Simulation summary

| formula | symmetry | case | theory | remark | ΔE$_f$ [eV] |
|---|---|---|---|---|---|
| trigonal In$_4$GaAlN$_6$ | P3m1 | neutral Ga antisite on the In site (site 4 of 4), relative to the pure elements, supercell of 36 atoms | DFT-LDA | - | -1.30 |
| M'-YTaO$_4$ | - | neutral O-site vacancy (3-fold site), relative to the pure elements, supercell of 24 atoms | DFT (PBE) | - | 6.49 |
| InAlPAs | R3m | neutral As interstitial, 32-atom cell, from the pure elements | r²SCAN+D3(BJ)-ATM | doubtful: it includes the strain energy of another functional's geometry | 3.12 |
| rhombohedral InAlO$_3$ | R32 | neutral Al-site vacancy, relative to the pure elements, supercell of 40 atoms | SevenNet-0+D3(BJ) (machine-learned potential) | - | 11.35 |
| tetragonal Ga$_2$AlPAs$_2$ | I$\bar{4}$m2 | neutral Al-site vacancy, relative to the pure elements, supercell of 30 atoms | PBEsol+D3 | - | 3.71 |
| monoclinic MgZnAl$_4$O$_8$ | Cm | neutral O-site vacancy (site 1 of 8), relative to the pure elements, supercell of 28 atoms | MACE-MPA-0 (machine-learned potential) | - | 7.17 |
| CaCl2-type GeO$_2$ | - | neutral O-site vacancy, (100) biaxial strain ε = -1%, 24-atom cell, Ge-rich limit | DFT (PBEsol) | - | 1.97 |
| orthorhombic Ru$_3$Ir$_5$ | Amm2 | neutral Ru antisite on the Ir site (site 3 of 3), Ir-rich limit, 32-atom supercell | MACE-MPA-0 (machine-learned potential) | - | -0.10 |
| trigonal TiSeTe | P$\bar{3}$m1 | neutral Ti-site vacancy, biaxial ε$_∥$ = +1%, (0001) plane in the ordered lattice's basis, cell size 24 atoms, μ$_i$ at pure-element values | optB88-vdW | doubtful: it includes the strain energy of another functional's geometry | 3.34 |
| rhombohedral Si$_7$CGe$_6$ | R3m | neutral Si-site vacancy (site 3 of 7), relative to the pure elements, supercell of 42 atoms | DFT (PBEsol) | - | 0.68 |
| tetragonal HfZr$_2$TiO$_8$ | I$\bar{4}$2m | neutral Hf antisite on the Zr site, relative to the pure elements, supercell of 24 atoms | RPBE | doubtful: it includes the strain energy of another functional's geometry | 0.02 |
| tetragonal ordered Sn$_{0.0625}$Si$_{0.4375}$Ge$_{0.5}$ | I$\bar{4}$m2 | neutral Ge antisite on the Si site (site 1 of 2), relative to the pure elements, supercell of 32 atoms | DFT (PBE) | doubtful: it includes the strain energy of another functional's geometry | 0.01 |
| rhombohedral NbMoAl$_{10}$ | R$\bar{3}$ | neutral Mo-site vacancy, relative to the pure elements, supercell of 48 atoms | DFT (PBEsol) | - | 2.98 |
| monoclinic ordered Zn$_{0.25}$Cd$_{0.75}$S | Cm | neutral S antisite on the Cd site (site 2 of 3), relative to the pure elements, supercell of 32 atoms | DFT-LDA | doubtful: it includes the strain energy of another functional's geometry | 2.91 |
| KNaTe | Pnma | neutral K interstitial, 24-atom cell, from the pure elements | LAK | doubtful: it includes the strain energy of another functional's geometry | 2.44 |
| rhombohedral Al$_2$NP | R3m | neutral P antisite on the Al site (3-fold site), relative to the pure elements, supercell of 28 atoms | DFT (PBE) | doubtful: it includes the strain energy of another functional's geometry | 3.12 |
| HfTe2 | P-3m1 | neutral Te-on-Hf antisite, 27-atom cell, Hf-rich | r2SCAN meta-GGA | doubtful: it includes the strain energy of another functional's geometry | 5.39 |
| monoclinic ScGaYAlN$_4$ | Pm | neutral N-site vacancy (next to 2 Ga, 1 Sc and 1 Y), relative to the pure elements, supercell of 32 atoms | r²SCAN+D3(BJ)-ATM | doubtful: it includes the strain energy of another functional's geometry | 3.26 |
| monoclinic ordered AlP$_{0.5}$As$_{0.5}$ | Cm | neutral Al-site vacancy (site 1 of 6), relative to the pure elements, supercell of 48 atoms | DFT-LDA | doubtful: it includes the strain energy of another functional's geometry | 4.94 |
| rhombohedral CdHgSSe | R3m | neutral S-site vacancy, relative to the pure elements, supercell of 28 atoms | DFT (PBEsol) | - | 2.12 |
| HfN | P63/mmc | neutral N interstitial, 36-atom cell, N-rich | SCAN | doubtful: it includes the strain energy of another functional's geometry | 3.14 |
| monoclinic B$_5$N$_2$P$_2$As | Cm | neutral B-site vacancy (site 2 of 5), relative to the pure elements, supercell of 40 atoms | PBE+D3(BJ) | doubtful: it includes the strain energy of another functional's geometry | 1.34 |
| rutile IrO$_2$ | - | neutral Ir-site vacancy, Ir-rich limit, 24-atom supercell | DFT (PBEsol) | - | 2.93 |
| tetragonal NbP | I4$_1$md | neutral P antisite on the Nb site, P-rich limit, 36-atom supercell | PET-OMat-S (machine-learned potential) | - | 1.44 |
| trigonal ZrSnS$_3$Se | P3m1 | neutral S self-interstitial, relative to the pure elements, supercell of 24 atoms | PBE+D3(BJ) | - | 0.90 |
| Pt2Si | I4/mmm | neutral Pt-on-Si antisite, 24-atom cell, Si-rich | DFT (PBE) | - | 4.58 |
| tetragonal BaLaGaO$_4$ | I4mm | neutral Ga-site vacancy, relative to the pure elements, supercell of 35 atoms | SevenNet-0 (machine-learned potential) | - | 6.52 |
| hexagonal H$_2$CdO$_2$ | - | neutral Li in an interstitial position, relative to the pure elements, supercell of 30 atoms | PBE+D3(BJ) | - | -0.66 |
| HfZrSi2O8 | I-4m2 | neutral Li interstitial, 36-atom cell, from the pure elements | PET-OMat-S (machine-learned potential) | - | -0.64 |
| PbSi4Ge5 | Cm | neutral Pb-on-Si antisite (site 4 of 4), 30-atom cell, from the pure elements | PET-OMat-S (machine-learned potential) | - | 0.81 |
| gamma-GaSe | R3m | neutral Se-on-Ga antisite (site 2 of 2), under -1% of biaxial strain in the (0001) plane, 28-atom cell, Ga-rich | PBE+D3(BJ) | - | 4.00 |
| rhombohedral GeSiCSn | R3m | neutral Si-site vacancy, relative to the pure elements, supercell of 28 atoms | DFT (PBE) | - | 2.28 |